Simulation summary

hexagonal AsBi$_{2}$Li$_{4}$PSr$_{4}$ [P-6m2, #187] was studied in r2SCAN meta-GGA, where its mean electron mass equals 0.41 m_e.
Within DFT (PBEsol), hexagonal silver bifluoride [P6$_{3}$/mmc, #194] (+0.8% biaxial strain in the (0001) plane) is found to have a volume of 14 Å³/atom.